{"compound": "anatase polymorph of TiO2 with substitution of 2 Ti by Al and 2 O by Cl in every 8 formula units", "system": "lowest arrangement found, stress-free, space group P-1, the ideal anatase cell's axes a ≤ b", "method": "r2SCAN+rVV10", "remark": "not checked against measurements; from finite fields, so perhaps 2-3% low", "clamped-ion permittivity ε∞,a": 4.59, "relative permittivity at optical frequencies for E ∥ b": 4.72, "high-frequency dielectric constant along c": 4.09}
{"compound": "gaseous SnMeCl3", "system": "name: trichloro(methyl)tin", "method": "binary-encounter-Bethe (BEB) theory on Hartree-Fock orbitals with an ωB97M-V threshold", "remark": "not checked against measurements", "total ionization cross section at an incident electron energy of 12 eV [Å²]": 0.0835, "total ionization cross section at an incident electron energy of 15 eV [Å²]": 1.50, "total ionization cross section at an incident electron energy of 20 eV [Å²]": 5.24, "total ionization cross section at an incident electron energy of 30 eV [Å²]": 10.3, "total ionization cross section at an incident electron energy of 50 eV [Å²]": 14.3, "total ionization cross section at an incident electron energy of 70 eV [Å²]": 15.0}